Calculated properties

Compound & Space group & Functional & Remark & Total magnetic moment per atom [μB per atom] \\
\hline
Mn2Ge3 & P-3m1 & r²SCAN & - & 0.0 \\
RuPdF7 & P21 & r2SCAN+rVV10 & - & 0.0 \\
WRbF6 & P42/mcm & PBE & - & 0.0 \\
CrFeCs2S4 & Imm2 & r²SCAN & the magnetic order is undecided & 0.0 \\
Sr2GeSe4 & Ama2 & r2SCAN+rVV10 & - & 0.0 \\
CoCdCs2O4 & I-4 & r²SCAN & - & 0.0 \\
Re3TlSe5 & P-1 & r2SCAN+rVV10 & - & 0.0 \\
Li2MgPt3O8 & R-3m & r²SCAN & - & 0.0 \\
GaPt4Co2 & C2/m & r²SCAN & - & 0.7 \\
NbLiO2 & R-3m & r²SCAN & - & 0.0 \\
NiFeAs & P4/nmm & r²SCAN & - & 0.0 \\
Cs2HgGe4 & Pmmn & r2SCAN+rVV10 & - & 0.0 \\
AlCsI4 & I-4 & r2SCAN+rVV10 & - & 0.0 \\
Mo5Si3C Nowotny phase & - & r²SCAN & - & 0.0 \\
AlKTe2 & C2/c & r²SCAN & - & 0.0 \\
MgMn6Ga4Sn2 & P6/mmm & r²SCAN & - & 0.0 \\
ZnAl2O4 spinel & Fd-3m & r²SCAN & - & 0.0 \\
Ru2BaB2 & Fddd & r²SCAN & - & 0.0 \\
La3Au3Bi4 & I-43d & HSE06 & - & 0.0 \\
RhPt2ZnO6 & Cmmm & r²SCAN & the magnetic order is undecided & 0.0 \\
AuLi3K2O4 & C2/m & r²SCAN & - & 0.0 \\
NiAs-type BeTe & - & r²SCAN & - & 0.0 \\
RuRb2Br6 & I4/mmm & r²SCAN & - & 0.0 \\
cubic perovskite SrCsF3 & - & PBE & - & 0.0 \\